Task: estimate the rev-vdW-DF2 result for the HCN* → CH* + N* step on Al-terminated D0₂₃-ZrAl$_3$(110).
Answer: C-N distance in the transition state (breaking bond) 2.01 Å, magnitude of the transition state's imaginary frequency (rigid slab) 392 cm-1, net Bader charge on the adsorbate in the transition state -3.10 e and zero-point correction to the forward barrier -0.05 eV